triclinic ordered BaTeSe0.5S0.5 [P1], (001) in-plane biaxial strain of +2.4%
functional: r2SCAN
wavenumber of the lowest-lying optical phonon at the Brillouin zone centre (negative if imaginary): 35.20 cm⁻¹

hexagonal close-packed nickel
functional: ADP (force field)
wavenumber of the lowest-lying optical phonon at the Brillouin zone centre (negative if imaginary): 142.7 cm⁻¹

monoclinic CuF6GaLi2 [C2/m]
functional: r2SCAN
remark: doubtful: two programs disagree under PBEsol
wavenumber of the lowest-lying optical phonon at the Brillouin zone centre (negative if imaginary): 20.42 cm⁻¹

tetragonal Al3V2 [P4/m]
functional: HSE06
wavenumber of the lowest-lying optical phonon at the Brillouin zone centre (negative if imaginary): 179.8 cm⁻¹

KCdP [P63/mmc]
functional: PBEsol+D3(BJ)
wavenumber of the lowest-lying optical phonon at the Brillouin zone centre (negative if imaginary): 53.80 cm⁻¹

rhombohedral Ni3O6Pt [R3]
functional: MACE-MPA-0 (machine-learned potential)
wavenumber of the lowest-lying optical phonon at the Brillouin zone centre (negative if imaginary): 154.7 cm⁻¹

rhombohedral CdF6Pt [R-3]
functional: SevenNet-l3i5 (machine-learned potential)
wavenumber of the lowest-lying optical phonon at the Brillouin zone centre (negative if imaginary): 97.24 cm⁻¹

tetragonal GaNb4Si [I422]
functional: r2SCAN
wavenumber of the lowest-lying optical phonon at the Brillouin zone centre (negative if imaginary): 129.3 cm⁻¹